Simulation summary

Within DFT-HSE06, the Oᵢ–Hf(Si) center in β-trisilicon tetranitride is found to have an Eb for EF at the VBM (energy released on pairing) of 0.94 eV and an Eb for neutral defects (energy released on pairing) of 1.01 eV.

Within DFT-r2SCAN, Sr on Hf's site next to Sr on Hf's site in HfZrO4 (space group Pc) (an ordered alloy) (remark: the host may rearrange around Sr_Hf–Sr_Hf(+1); a lower state of Sr_Hf–Sr_Hf(+1) may be missing; the host may rearrange around Sr_Hf(+1)) is found to have an Eb for Sr(Hf)⁰ + Sr(Hf)⁺¹ -> (Sr(Hf)–Sr(Hf))⁺¹ (energy released on pairing) of 0.74 eV.

Within DFT-HSE06, the N(C)–B(Si) center in 4H-carborundum (space group P6₃mc) is found to have an Eb for EF at the VBM (energy released on pairing) of 0.59 eV, an Eb for EF at midgap (energy released on pairing) of 0.88 eV, an Eb for EF at the CBM (energy released on pairing) of 0.88 eV and an Eb for neutral defects (energy released on pairing) of 3.73 eV.

Ba on Hf's site next to Ca on Hf's site in monoclinic HfO2 (space group P21/c) was studied in DFT-HSE06, where its Eb for Ba(Hf)⁻² + Ca(Hf)⁻² -> (Ba(Hf)–Ca(Hf))⁻⁴ (energy released on pairing) equals -0.54 eV.

The Sn(Ga)–Si(Ga) center in wurtzite gallium mononitride was studied in DFT-r2SCAN, where its Eb for Si(Ga)⁺¹ + Sn(Ga)⁺¹ -> (Si(Ga)–Sn(Ga))⁺² (energy released on pairing) equals -0.42 eV.

The Y(Zr)–F(O) center in monoclinic zirconium(IV) oxide (space group P2₁/c) was studied in DFT-r2SCAN, where its Eb for F(O)⁺¹ + Y(Zr)⁻¹ -> (F(O)–Y(Zr))⁰ (energy released on pairing) equals 0.43 eV.

S on N's site next to a vacancy of N in wurtzite AlN (space group P63mc) was studied in DFT-HSE06 (remark: S_N–v_N(+4) may not be converged), where its Eb for S(N)⁺¹ + V(N)⁺³ -> (S(N)–V(N))⁺⁴ (energy released on pairing) equals -1.25 eV.

The V(O)–Si(Ga) center in indium gallium zinc oxide (InGaZnO₄) (space group P2/m) (chemically ordered alloy) was studied in DFT-r2SCAN, where its Eb for Si(Ga)⁺¹ + V(O)⁺² -> (Si(Ga)–V(O))⁺³ (energy released on pairing) equals -0.24 eV and its Eb for Si(Ga)⁺¹ + V(O)⁰ -> (Si(Ga)–V(O))⁺¹ (energy released on pairing) equals 0.34 eV.

The Sn(Si)–Al(Si) center in diamond cubic elemental silicon was studied in DFT-HSE06, where its Eb for EF at midgap (energy released on pairing) equals -0.07 eV and its Eb for EF at the CBM (energy released on pairing) equals -0.07 eV.

N on O's site next to interstitial F in alpha-quartz SiO2 (space group P3221) was studied in DFT-HSE06 (remark: N_O–F_i can rearrange into a lower defect; F_i can rearrange into a lower defect), where its Eb for EF at midgap (energy released on pairing) equals 0.71 eV, its Eb for EF at the CBM (energy released on pairing) equals -1.10 eV and its Eb for neutral defects (energy released on pairing) equals 2.70 eV.

F on O's site next to a vacancy of Si in Si2N2O (space group Cmc21) was studied in DFT-HSE06 (remark: v_Si(-3) may not be converged; v_Si can rearrange into a lower defect), where its Eb for F(O)⁺¹ + V(Si)⁻³ -> (F(O)–V(Si))⁻² (energy released on pairing) equals 4.76 eV.

Within DFT-HSE06, C on S's site next to Se on S's site in 2H-MoS2 (space group P63/mmc) (remark: C_S–Se_S(-2) has its parts in two layers) is found to have an Eb for EF at the CBM (energy released on pairing) of 0.02 eV.

Within DFT-HSE06, the Fᵢ–Si(In) center in bixbyite diindium trioxide (space group Ia3̄) (remark: Si_In–F_i(0) is lower with its parts further apart; Si_In–F_i can rearrange into a lower defect; F_i can rearrange into a lower defect) is found to have an Eb for EF at the CBM (energy released on pairing) of 0.57 eV and an Eb for neutral defects (energy released on pairing) of 2.19 eV.

Li on Be's site next to a vacancy of Be in wurtzite BeO (space group P63mc) was studied in PBE0 (remark: Li_Be–v_Be(+2) can rearrange into a lower defect; the host may rearrange around Li_Be–v_Be(+2); Li_Be–v_Be can rearrange into a lower defect), where its Eb for Li(Be)⁺¹ + V(Be)⁺¹ -> (Li(Be)–V(Be))⁺² (energy released on pairing) equals 0.27 eV.

The V(S)–Cl(S) center in cubic zinc monosulfide was studied in DFT-HSE06 (remark: the host may rearrange around Cl_S–v_S(0)), where its Eb for neutral defects (energy released on pairing) equals 1.01 eV.

Within PBE0, the F(O)–Be(Ga) center in monoclinic gallium sesquioxide is found to have an Eb for Be(Ga)⁰ + F(O)⁺¹ -> (Be(Ga)–F(O))⁺¹ (energy released on pairing) of 0.39 eV and an Eb for Be(Ga)⁻¹ + F(O)⁺¹ -> (Be(Ga)–F(O))⁰ (energy released on pairing) of 1.13 eV.